## TiO2:Ce (rutile, 1 Ce_Ti in 8 f.u.), stress-free, space group P1, the ideal rutile cell's axes a ≤ b
DFT (LDA) results
remark: not checked against measurements
unit-cell edge length a: 4.623 Å
b-axis length: 4.624 Å
length of lattice vector c: 3.012 Å
volume per formula unit: 32.17 Å3
largest cell-angle deviation Δθ_max from 90°: 1.6 °

## layered hexagonal Al0.67Sc0.33N alloyed with B (16.7% of the cation sublattice), flat layers imposed, clamped to the wurtzite phase's (0001) plane at -2% biaxial strain, one quasi-random Al24Sc16B8N48 cell
DFT (LDA) results
remark: not checked against measurements
unit-cell edge length a: 3.135 Å
unit-cell dimension along the c axis: 4.760 Å